Computed values

formula  symmetry  case  theory  result
Ta3Mo5  Amm2  -  r²SCAN  density of electronic states g(E) within roughly 0.2 eV on either side of the Fermi level 0.525 states/eV per atom
TaIrRhIn  I-4m2  on the lattice of ZrIrRhIn  HSE  density of electronic states g(E) within roughly 0.2 eV on either side of the Fermi level 0.265 states/eV per atom; average Fermi velocity 3.496 10⁵ m/s
Ca4Ru  Pm-3m  -  GGA-PBEsol  density of electronic states g(E) within roughly 0.2 eV on either side of the Fermi level 0.946 states/eV per atom; GH 14.90 GPa; VRH-averaged elastic modulus E 38.17 GPa; elastic modulus C11 59.65 GPa; elastic modulus C12 13.81 GPa; elastic modulus C44 11.09 GPa
V3Mo2Rh  P4/mmm  -  rSCAN  density of electronic states g(E) within roughly 0.2 eV on either side of the Fermi level 0.764 states/eV per atom
WAlO4  Cmmm  -3% uniaxial strain along [001]  r²SCAN  density of electronic states g(E) within roughly 0.2 eV on either side of the Fermi level 0.156 states/eV per atom; total energy per atom referenced to zero strain 11.85 meV/atom; uniaxial stress (tension positive) -13.07 GPa
TaW3Mo4  Pmmm  -  HISS  density of electronic states g(E) within roughly 0.2 eV on either side of the Fermi level 0.364 states/eV per atom
MoP  P-6m2  -2% biaxial strain in the (11-20) plane  BLYP  density of electronic states g(E) within roughly 0.2 eV on either side of the Fermi level 0.474 states/eV per atom; average Fermi velocity 5.257 10⁵ m/s; Drude plasma energy ħω_p averaged over directions 5.109 eV; direction-averaged ρλ 11.30 10⁻¹⁶ Ω m²; total energy per atom referenced to zero strain 15.91 meV/atom; average in-plane stress (σxx + σyy)/2 (tensile > 0) -8.329 GPa
Nb5Ga  P2/m  -0.75% uniaxial strain along [100]  r²SCAN  density of electronic states g(E) within roughly 0.2 eV on either side of the Fermi level 0.855 states/eV per atom
NiPtAl2  P4/mmm  +0.8% uniaxial strain along [001]  r2SCAN+rVV10  density of electronic states g(E) within roughly 0.2 eV on either side of the Fermi level 0.417 states/eV per atom; average Fermi velocity 6.529 10⁵ m/s; total energy per atom referenced to zero strain 0.259 meV/atom; uniaxial stress (tension positive) 0.749 GPa
NiAs-type TiAs  P63/mmc  at 6 GPa  r²SCAN  density of electronic states g(E) within roughly 0.2 eV on either side of the Fermi level 0.722 states/eV per atom; average Fermi velocity 3.298 10⁵ m/s; Drude plasma energy ħω_p averaged over directions 3.624 eV; bare in-plane plasma frequency ωp,ab 3.134 eV; Drude plasma frequency for light polarized along c 4.444 eV; direction-averaged ρλ 12.96 10⁻¹⁶ Ω m²
CoSiN2  P63/mmc  -  HSE  density of electronic states g(E) within roughly 0.2 eV on either side of the Fermi level 0.479 states/eV per atom; GH 87.26 GPa; VRH-averaged elastic modulus E 230.2 GPa; elastic modulus C11 257.0 GPa; elastic modulus C12 90.41 GPa; elastic modulus C13 205.1 GPa
CrB-type YSi  Cmcm  -3% uniaxial strain along [010]  MS2  density of electronic states g(E) within roughly 0.2 eV on either side of the Fermi level 0.497 states/eV per atom; average Fermi velocity 4.587 10⁵ m/s